DFT results

formula, system, method, remark, Ta 4f7/2 chemical shift referenced to the substrate's own Ta 4f7/2 line [eV]
"bare cubic TaN(100), distorted", "surface Ta atom (bonded to H and 5 N; 0.6 Å below the adsorbate-free surface's top heavy atom; one of 3 alike) beside intact adsorbed SiH3(NiPr2), coverage 0.65 per nm²", PBEsol ΔSCF on r2SCAN+rVV10 geometries, "its lab check passed, but had no case like this; the thin slab distorts; the surface is metastable, as it has a lower form; the slab is probably too thin, so it may be 0.4 eV off; at best metastable, as a reacted form is lower", -0.31